Simulation summary

- Fm-3m Ag(111) on R-3c NdAlO3(0001), fit 4: r2SCAN+rVV10 shortest interatomic distance across the interface 2.40 Å, interfacial dipole 1.04 eV
- Pm-3m NiAl(110) on Cmc21 Sr2Nb2O7(010): r2SCAN+rVV10 shortest interatomic distance across the interface 1.85 Å, interfacial dipole 1.28 eV
- tetragonal NbPd3(001)/cubic lithium zinc phosphide (110): r2SCAN+rVV10 shortest interatomic distance across the interface 2.45 Å, interfacial dipole 1.43 eV
- trigonal tantalum hemicarbide (0001)/tetragonal NaMgAs(101), lattice match 4: r2SCAN+rVV10 shortest interatomic distance across the interface 2.64 Å, interfacial dipole 2.70 eV